Calculations on MgNi2Sb (space group Fm-3m) with PBEsol+DMFT yield a maximum long-time d-shell magnetic moment in the paramagnetic phase of 0.038 Bohr magnetons, a highest instantaneous on-site magnetic moment of the d electrons of 0.864 Bohr magnetons and a quasiparticle mass enhancement factor m*/m_b of 1.206.

Calculations on Pd_Br^0 in K5PdO2Br (space group P4/mmm, No. 123) (supercell size: 36 atoms, reference: pure elements) with PET-OMat-S (machine-learned potential) yield an E_form of 4.00 eV.

With TPSSh, we obtain for Li4Ba4Bi3Sb (space group I4mm, No. 107) (remark: doubtful: it includes the strain energy of another functional's geometry) an energy relative to the composition-weighted average of LiBaBi and LiBaSb in their P4/nmm forms of -0.777 meV per atom.

Calculations on Sr_Mg in Ba2MgIrO6 (space group Fm-3m, No. 225) (1 out of 4) with HSE06 (remark: not the ground state; doubtful: the cells may be in different spin or electronic states, so their differences needn't come from the stated change) yield a total spin magnetic moment of the cell of 12 Bohr magnetons.

Calculations on the (10-10) Cs2Sb2Al2O7 surface (space group P-3m1, No. 164) (9.9 Å thick film) with HSE06 yield a surface energy per unit area of 1.02 J/m².

Calculations on V_Hf^0 in HfFe5 (space group F-43m, No. 216) (24-atom simulation cell) with r2SCAN yield a density of electronic states g(E) within roughly 0.4 eV on either side of the Fermi level of 0.627 states/eV per atom, a spin polarization around the Fermi energy of -46.72 %, a total spin magnetic moment of the cell of 49.1 Bohr magnetons and a highest spin moment of any atom of 3.072 Bohr magnetons.

With r2SCAN+SOC, we obtain for Pt4AgZn5 (space group P4/mmm) (remark: doubtful: it includes the strain energy of another functional's geometry) a heat of formation of -0.48 eV atom⁻¹.

With HSE06, we obtain for the (100) TaGeSb surface (space group P4/nmm, No. 129) (11.1 Å thick film) (remark: doubtful: it includes the strain energy of another functional's geometry) a surface energy per unit area of 1.64 J/m².

Calculations on YTi2Ga2 (space group I4/mmm, No. 139) with PBEsol+SOC yield a density of electronic states g(E) within roughly 0.2 eV on either side of the Fermi level of 1.013 states/eV per atom, a highest spin moment of any atom of 0.567 Bohr magnetons and a max. abs. orbital moment on a single atom of 0.011 Bohr magnetons.

With r2SCAN+rVV10, we obtain for Au_Li (next to 4 Li and 4 Ni) in Li2NiIn (space group F-43m, No. 216) (1 out of 16) (remark: doubtful: it includes the strain energy of another functional's geometry) a substitutional energy of -0.63 eV.

Calculations on a sheet of GaS2 (space group P-1) (1 layer) with HISS yield a calculated minimum direct band gap of 2.767 eV and a harmonic average of the effective mass of holes over crystal directions of 2.119 mₑ.

Calculations on a neutral Si vacancy (site 3 of 6) in Sn2Si6C5Ge3 (space group Pm) (32-atom cell, from the pure elements) with PBEsol yield an E_form of -1.53 eV.

Calculations on a (11-20) film of BaAlSnH (about 11 Å thick (on the ordered crystal's own axes), with I for the outermost H) with PBEsol yield an EA of 3.86 eV.

Calculations on a neutral Al vacancy (site 3 of 3) in Sr2MgAg3Al4 (space group P-4m2) (30-atom cell, from the pure elements) with HSE06 (remark: doubtful: it includes the strain energy of another functional's geometry) yield an E_form of 0.11 eV.

With PBEsol, we obtain for the (110) surface of Pd2Au3CuSn6 (space group C2/m) (4.1 Å film) a surface energy per unit area of 0.81 J/m².

Calculations on CdZn3Se2Te2 (space group Cm) with MACE-MPA-0 (machine-learned potential) yield a G_Hill of 20.19 GPa, an isotropic Young's modulus in the Voigt–Reuss–Hill (VRH) scheme of 52.92 GPa, a Poisson's ratio (Voigt–Reuss–Hill average) of 0.310, a polycrystalline longitudinal sound velocity of 3.722 km s⁻¹, a v_t (polycrystal) of 1.952 km s⁻¹ and a θ_D from elastic constants of 213.4 K.

With r2SCAN+D3(BJ)-ATM, we obtain for Ba4SiCl4 (space group C2/m, No. 12) an electron effective mass m* of 0.54 mₑ.

Calculations on Nb2Fe3Al (space group P63/mmc, No. 194) with PBEsol+DMFT yield a maximum long-time d-shell magnetic moment in the paramagnetic phase of 1.102 Bohr magnetons, a highest instantaneous on-site magnetic moment of the d electrons of 2.047 Bohr magnetons and a quasiparticle mass enhancement factor m*/m_b of 2.572.

With PBEsol, we obtain for ZrCuGa (space group Pnma, No. 62) a bulk modulus K of 136 GPa.

With PET-OMAD-S (machine-learned potential), we obtain for V_Zn^0 in ordered Mg0.25Cd0.5Zn0.25Se (space group Pm, No. 6) (supercell size: 32 atoms, reference: pure elements) an E_form of 3.20 eV.

With PBEsol, we obtain for the (010) MnFe3Co surface (space group Cm, No. 8) (7.9 Å thick film) a magnetic moment per atom of 2.11 μ_B/atom.

Calculations on Nb-site vanadium in Nb2Ni9Cu (space group P4/mmm, No. 123) (1 out of 8) with r2SCAN+rVV10+SOC yield a density of electronic states g(E) within roughly 0.4 eV on either side of the Fermi level of 0.705 states/eV per atom.

With r2SCAN+rVV10, we obtain for the (101) surface of MgCo5Ga4 (space group P4/mmm) (11.2 Å film) (remark: doubtful) a highest spin moment of any atom of 1.929 Bohr magnetons.

With LDA, we obtain for La substituting for Sr in SrFeB (space group P4/nmm) (1 in 8) a density of electronic states g(E) within roughly 0.4 eV on either side of the Fermi level of 0.911 states/eV per atom, a spin polarization around the Fermi energy of -24.25 %, a total spin magnetic moment of the cell of 4.984 Bohr magnetons and a highest spin moment of any atom of 0.677 Bohr magnetons.

Calculations on Si_As (site 2 of 2) in Ga7PAs2Sb4 (space group Cm, No. 8) (1 out of 6) with SOGGA yield a calculated HOMO-LUMO gap of 0.000 eV.

Calculations on Na2CrO4 (space group I-42m, No. 121) with PBEsol yield a G_Hill of 7.37 GPa, an isotropic Young's modulus in the Voigt–Reuss–Hill (VRH) scheme of 20.29 GPa, an elastic stiffness constant C11 of 41.26 GPa, an elastic stiffness constant C12 of 22.00 GPa and an elastic stiffness constant C13 of 23.03 GPa.

With HSE06, we obtain for Ba4Cu3Zn (space group Pmm2, No. 25) a density of electronic states g(E) within roughly 0.4 eV on either side of the Fermi level of 0.642 states/eV per atom.

With LDA, we obtain for the (100) MgPtIn surface (space group I4mm, No. 107) (12.1 Å thick film) a density of electronic states g(E) within roughly 0.2 eV on either side of the Fermi level of 0.293 states/eV per atom.

With HSE06, we obtain for the (100) MgZn2S3 surface (space group Cmc21, No. 36) (5.8 Å thick film) an EA of 3.02 eV.

With PBEsol, we obtain for the (110) ordered Hf0.75Zr0.25Fe surface (space group P4/mmm, No. 123) (6.6 Å thick film) a vacuum work function of 4.32 eV.

Calculations on the (110) MnRuCoSi surface (space group F-43m, No. 216) (8.1 Å thick film) with r2SCAN yield a vacuum work function of 4.58 eV.

Calculations on Ba2SrMgO (space group P4/mmm, No. 123) with MVS yield a density of electronic states g(E) within roughly 0.4 eV on either side of the Fermi level of 0.740 states/eV per atom.